First-principles data

r2SCAN with half a core hole gives an O atom (neighbours Zn at 1.86 Å (which has 4 O), Ga at 2.03 Å (6 O), Zn at 2.11 Å (5 O), In at 2.24 Å (6 O)) in InGaZnO4 in the amorphous phase (non-defective cell, melt-quench realization 7, spectrum broadened by 1 eV, photon energies calibrated using the experimental ZnO peak) (remark: not checked against measurements; a learned potential made the glass) a peak cross-section of the O K-edge absorption (1st of 4 peaks) of 1.17 Mb, a peak cross-section of the O K-edge absorption (2nd of 4 peaks) of 1.02 Mb, a peak cross-section of the O K-edge absorption (3rd of 4 peaks) of 1.00 Mb and a peak cross-section of the O K-edge absorption (4th of 4 peaks) of 0.38 Mb.